DFT results

Q: What does GGA-PBEsol give for Pb2TiSnO6 (Amm2)?
A: The theoretical band gap is 1.97 eV.